formula  theory  remark  valence offset (film less substrate) [eV]  conduction offset (film less substrate) [eV]
Pmc21 ScAlN2(110) [wurtzite (10-10)] on R3m BaTiO3(11-20)  r2SCAN+rVV10 with HSE06 band edges  -  2.64  3.19
R3c BiFeO3(11-20) on P-43m Cu3NbS4(110)  r2SCAN+rVV10 with HSE06 band edges  -  -1.39  -0.59
La₂Si₂O₇(011)/Bi₂MoO₆(100) heterointerface  r2SCAN+rVV10 with HSE06 band edges  -  -0.28  3.62
I-42d MgGeP2(001) on P-4m2 AlInAs2(001) [zincblende (100)]  DFT-HSE06  not checked against measurements  -0.51  0.16
I4/m CsAgO(110) on Pna21 ZnGeN2(010)  r2SCAN+rVV10 with HSE06 band edges  -  0.40  -0.13
c-BN(100)/CrN(100) heterointerface  r2SCAN+rVV10 with HSE06 band edges  -  -0.62  3.56
AlInAs₂(112) [zincblende (110)]/AgInS₂(110) heterointerface, fit 3  r2SCAN+rVV10  not checked against measurements  0.54  0.88
AlSb(110)/LaOS(201) heterointerface  r2SCAN+rVV10 with HSE06 band edges  -  1.18  0.22